DFT results

* the gas-phase dissociative ionization e⁻ + RuMe(CO)2 → RuMe(CO) + CO⁺ + 2 e⁻: CCSD(T)//ωB97X-D3(BJ) (remark: not checked against measurements) thermochemical threshold energy at 0 K 15.61 eV
* reaction Al(CH3CH(CH2)CH3)(CH2CHCH2)* → Al(CH3CH(CH2)CH3)* + CH2CHCH2* on Al/Rh-terminated RhAl(110): r2SCAN+rVV10//rev-vdW-DF2 (remark: the same calculation in rev-vdW-DF2 missed its lab check) activation barrier from the adsorbed reactant 0.13 eV
* Ag substituting for Si at the (112)[1-10] symmetric tilt grain boundary in C11b MoSi2, 1.22 solute atoms per nm²: r2SCAN + Landauer transport (remark: this method missed its lab check on pure metals' clean boundaries; may not be converged; sensitive to the cell, as the crystal has few channels) specific resistance added to the clean boundary's 1.1 fΩ m², specific resistance 15.9 fΩ m², mean electron reflection probability 67.4 %, Landauer conductance per area 0.04230 ×10¹⁵ S/m²
* W (110), bare, MoO2Cl2 adsorbed on a full inhibitor layer of dichlorodimethylsilane (bound by SiMe2Cl2 → SiC2H6* + 2 Cl*; 2.0 per nm²), A = 1.48 nm² per cell: transition-state theory on rev-vdW-DF2//r2SCAN+rVV10 (remark: not checked against measurements; the inhibitors move aside, over an unknown barrier; with estimated vibrations) Arrhenius activation energy of molecular desorption (400 °C) 2.55 eV, log10 of the rate constant of molecular desorption in s⁻¹ (250 °C) -6.6, log10 of the rate constant of molecular desorption in s⁻¹ (400 °C) -1.1, log10 of the rate constant of molecular desorption in s⁻¹ (550 °C) 2.4
* CH₃NH₂(a) → CH₂NH₂(a) + H(a) on the Ru(101̄5) facet: optB88-vdW//rev-vdW-DF2 (remark: not checked against measurements) reaction energy (each species adsorbed separately) -0.38 eV
* amorphous form of InGaZnO₄, O atom (bonded to 1 In and 2 Ga; 3.31 Å from the defect) at an O vacancy (charge 0; the missing O was bonded to 2 Ga and 1 Zn; nearest metals Ga at 2.3 Å, Zn at 2.7 Å, Ga at 3.1 Å, Ga at 3.2 Å and Zn at 3.5 Å): r²SCAN (remark: such values missed their lab check; a learned potential made the glass; includes a lasting rearrangement of the glass) quadrupole coupling C_Q of ¹⁷O 5.13 MHz, field-gradient asymmetry η 0.17
* ZrF₃-OZr(OH)₃ (ZrO₂ cluster model) + F⁻ at TS1 of aqueous Zr-O bond cleavage, 3 further explicit waters, etchant at 1 mol/L, a path on which the metal first binds the new group; at this point: Zr-F forms: B3LYP-D4/C-PCM Zr-O distance (bond to the leaving group) 2.128 Å, magnitude of the imaginary frequency 78 cm-1, Zr-F distance (forming bond) 3.448 Å, angle between the forming bond and the bond to the leaving group 74 degrees
* [Cu(C₆H₅O)(H₂O)₅]⁺ cation in water, octahedral, doublet, ligand bound by 1 phenolic O; ligand, in any protonation state: phenolate: ωB97M-V/SMD//B3LYP-D4 with no outer waters intrinsic atomic orbital charge on Cu 1.42 e, intrinsic atomic orbital charge on the phenolate ligand -0.74 e, mean intrinsic atomic orbital charge per water ligand 0.06 e, intrinsic atomic orbital charge on the most positive H 0.438 e, spin population on Cu 0.76
* SiF₂I adsorbate on IrSi(011) with Si termination, indexed with axes b < a < c: rev-vdW-DF2 (remark: this method missed its lab check; some starts fell apart, so it may be short-lived) formation energy (against HF(g), SiH4(g), HI(g) and H2(g)) -4.81 eV
* pair of neutral He and Ba atoms in vacuum, lowest-lying state found, measured from the free-atom dissociation limit: scalar-relativistic LDA (remark: not checked against measurements) interaction energy (0.35 Å apart) 670.1 eV, interaction energy (0.4 Å apart) 486.3 eV, interaction energy (0.45 Å apart) 364.6 eV, interaction energy (0.5 Å apart) 279.6 eV, interaction energy (0.6 Å apart) 170.3 eV, interaction energy (0.7 Å apart) 106.7 eV
* diamond cubic Si (space group Fd3̄m), substitutional Mn impurity (MnSi), total magnetic moment 2 μB for q = +1 and 3 μB for q = 0: r²SCAN (remark: may be a broken-symmetry spin state; other motions may carry the capture; such barriers missed their lab check, and real ones can be far lower) Marcus capture barrier (electron capture at charge +1) 1.32 eV
* Pca21-phase Hf₀.₅Zr₀.₅O₂ doped with 6.25% Al and 6.25% Y (cation-site basis) and containing 3.12% compensating O vacancies (O-site basis), zero pressure, one Hf₁₄Zr₁₄Al₂Y₂O₆₂ SQS: HSE mean static permittivity (at fixed strain) 28.4, static permittivity along the long axis a (at fixed strain) 20.2, static permittivity along b (at fixed strain) 27.2, static permittivity along the polar axis c (at fixed strain) 37.8
* Sc at the Σ5 (210)[001] symmetric tilt grain boundary in fcc Rh, substituting on the most compressed Rh site, one solute atom per 0.81 nm²: r²SCAN (remark: this method missed its lab check) segregation energy from a substitutional site in bulk Rh (negative if bound) -0.14 eV
* (Mg, Ti)-codoped w-AlN with Mg on 16.7% and Ti on 16.7% of cation sites, (0001) film, in-plane biaxial strain +2%, a single quasi-random Al₃₂Mg₈Ti₈N₄₈ configuration: LDA (remark: the same calculation in r2SCAN+rVV10 missed its lab check) optical permittivity perpendicular to c 5.41, optical permittivity along c 5.84
* pair of neutral Xe and Pt atoms in vacuum, lowest-lying state found, measured from the free-atom dissociation limit: scalar-relativistic ωB97M-V (remark: not checked against measurements) interaction energy (0.4 Å apart) 8904.7 eV, interaction energy (0.45 Å apart) 6215.3 eV, interaction energy (0.5 Å apart) 4495.9 eV, interaction energy (0.6 Å apart) 2515.2 eV, interaction energy (0.7 Å apart) 1456.7 eV, interaction energy (0.8 Å apart) 874.3 eV
* freestanding polar orthorhombic (Pmn2_1) HfO₂ (110) slab with 5 cation layers, indexed using lattice parameters 3.4, 5.1 and 3.8 Å, applied biaxial strain of +1.5%, nothing adsorbed: one-shot HSE06 on r2SCAN+rVV10 orbitals and geometries (remark: not checked against measurements; the k-mesh can miss a band edge) electron affinity (from the bulk band edge, mean of both faces) 2.73 eV
* Cu (100), bare, reaction BuSH → SH* + C4H9* (BuSH = butanethiol), surface cell area 1.01 nm², p = 10 Pa: transition-state theory on optB88-vdW//r2SCAN+rVV10 (remark: r2SCAN+rVV10 missed its lab check on sticking probabilities; with estimated vibrations) log10 of the rate constant of the reaction from the adsorbed state in s⁻¹ (250 °C) 4.0
* scandium gallium carbide (Sc₃GaC) (space group Pm3̄m), structure optimized with r2SCAN: GGA-PBEsol (remark: its Fermi surface is small, so slight doping could change this greatly) ballistic conductance per area (across the (001) plane) 0.0298 ×10¹⁵ S/m², ballistic conductance per area (across the (110) plane) 0.0271 ×10¹⁵ S/m², ballistic conductance per area (across the (111) plane) 0.0274 ×10¹⁵ S/m²
* Hf₉Ni₁₁ intermetallic (space group I4/m), structure optimized with r2SCAN: HSE06 + Boltzmann transport with a constant mean free path (remark: not checked against measurements) transverse orbital magnetoresistance Δρ/ρ (averaged over three axes, with field times mean free path at 100 T nm) 4.3 %, transverse orbital magnetoresistance Δρ/ρ (averaged over three axes, with field times mean free path at 1000 T nm) 120 %, longitudinal orbital magnetoresistance Δρ/ρ (averaged over three axes, with field times mean free path at 100 T nm) 2.2 %, longitudinal orbital magnetoresistance Δρ/ρ (averaged over three axes, with field times mean free path at 1000 T nm) 30 %
* α-In₂Se₃/α-In₂Se₃ bilayer (top layer fourfold side up, bottom layer fourfold side down, stacking AbBcA BaCcB), stacking written from the bottom layer up, anion sites capitalized, field D/ε0 applied normal to the layers, positive toward the top, no relaxation in the field: r2SCAN+rVV10 (remark: not checked against measurements) out-of-plane electronic polarizability per area over ε0 (slope of the potential step against the field) 16.93 Å
* Al₃Sc intermetallic (space group Pm3̄m), Cl interstitial (Clᵢ), other low-energy Cl position, 3 Al + 1 Sc coordination, distance to nearest ideal Al site 1.67 Å: r²SCAN (remark: not checked against measurements) relative energy (above r2SCAN's most stable site, which has Cl next to 4 Al and 2 Sc, host Al displaced off the lattice sites; without zero-point energy) 0.05 eV
* TaBr₅ + HI → TaBr₄I + HBr (gas-phase protonolysis): CCSD(T)//ωB97X-D3(BJ) (remark: the same calculation in ωB97M-V missed its lab check on activation energies; its basis overbinds saddles with such heavy atoms, so the barrier is probably too low) activation enthalpy at 298 K (from separated reactants, singlet path) 13.1 kJ/mol
* bare a-Al₂O₃ surface, surface Al atom (bonded to 3 O, and to S of the adsorbate; 0.2 Å below the adsorbate-free surface's top heavy atom) beside intact adsorbed H2S, surface coverage 0.90 nm⁻²: r2SCAN on r2SCAN+rVV10 geometries (remark: one small patch, and a learned potential made the glass; at best metastable, as a reacted form is lower) Bader charge of Al (ground state) 2.45 e, Bader charge of Al (with the core hole, counting its charge) 2.81 e
* formation of cyclo[C(CC)CCHCHCH]* and H* from cyclo[C(CCH)CCHCHCH]* on the CoAl(110) facet with Al/Co termination: rev-vdW-DF2 (remark: this method missed its lab check) activation barrier from the adsorbed reactant 1.06 eV
* dissociation step *C₂H₅ → *CH₃ + *CH₂ on the (111) facet of NiSi terminated by both Ni and Si: harmonic transition-state theory on rev-vdW-DF2 (remark: this method missed its lab check on barriers) log10 of the forward rate constant in s⁻¹ (200 °C) -10.7, log10 of the forward rate constant in s⁻¹ (300 °C) -6.6, log10 of the forward rate constant in s⁻¹ (400 °C) -3.8, log10 of the backward rate constant in s⁻¹ (300 °C, per site at unit coverages) -10.0
* Ce-doped monoclinic Hf₀.₂₅Zr₀.₇₅O₂ (P21/c) with 6.25% of cation sites substituted, zero pressure, one Zr₂₃Hf₇Ce₂O₆₄ SQS: r²SCAN (remark: not checked against measurements) mean optical permittivity 4.90
* B1 N1 (space group F4̄3m), Bi replacing N at the coherent twin interface with (111) twin plane, rotation twin, q = 0: PBEsol on r2SCAN geometries (remark: not checked against measurements) segregation energy (on the site nearest the fault plane, negative if bound) -0.416 eV
* reaction [NbO(OH)₃(H₂O)₂] + HF ⇌ [NbOF(OH)₂(H₂O)₂] + H₂O in aqueous solution: PBE0-D3(BJ)/SMD//B3LYP-D4 with 12 explicit outer waters (remark: not checked against measurements, and ωB97M-V/SMD's mean absolute error on binding constants is 1.8 log units) log10 of the equilibrium constant at 25 °C 7.1
* amorphous In-Zn mixed oxide with a molar In-to-Zn ratio of 1:5, O atom (neighbours Zn at 1.89 Å (which has 3 O), Zn at 1.91 Å (4 O), In at 2.03 Å (4 O); 3.22 Å from the defect) at an O vacancy (charge +1; the missing O was bonded to 1 In and 3 Zn; nearest metals Zn at 1.3 Å, Zn at 1.7 Å, Zn at 2.3 Å, In at 2.6 Å and Zn at 3.3 Å): HSE06 on r2SCAN geometries (remark: not checked against measurements; a learned potential made the glass; it may ionize in a larger cell; this form is never the stable one in HSE06) isotropic ¹⁷O hyperfine coupling -22.1 MHz, principal ¹⁷O hyperfine value (smallest in size) -14.7 MHz, principal ¹⁷O hyperfine value (middle in size) -15.3 MHz, principal ¹⁷O hyperfine value (largest in size) -36.2 MHz
* BBr₃ + Zn(C₂H₅)₂ → BBr₂CH₂CH₃ + Zn(C₂H₅)Br TS (ligand exchange, gas phase), singlet pathway: ωB97X-D3(BJ) B-Br distance (breaking bond) 1.94 Å, B-Br Mayer bond order (breaking bond) 1.20, Zn-C distance (breaking bond) 2.01 Å, Zn-C Mayer bond order (breaking bond) 0.84, B-C distance (forming bond) 2.60 Å, B-C Mayer bond order (forming bond) 0.17
* NiI2 adsorbed on Ni-terminated δ-Ni2Si(100) (axes b < a < c): RPBE//rev-vdW-DF2 (remark: the same calculation in rev-vdW-DF2 missed its lab check on binding energies; some starts fell apart, so it may be short-lived) harmonic free energy of adsorption at 10 Pa (200 °C) -1.98 eV, harmonic free energy of adsorption at 10 Pa (300 °C) -1.70 eV, harmonic free energy of adsorption at 10 Pa (400 °C) -1.43 eV
* unsupported 8-cation-layer ZrO₂ (100) slab cleaved from the tetragonal P42/nmc phase, indexed in a 3.6 × 3.6 × 5.2 Å basis, double-sided HCl adsorption, 1 per side per 37 Å² cell: PBEsol on r2SCAN+rVV10 geometries (remark: not checked against measurements) surface energy (mean of both faces, relative to the crystal and free HCl at 0 K) 0.50 J/m2, energy relative to the bulk monoclinic (P21/c) phase and free HCl at 0 K 223.7 meV per cation, energy of the crystal that it was cut from relative to the bulk monoclinic (P21/c) phase 78.7 meV per cation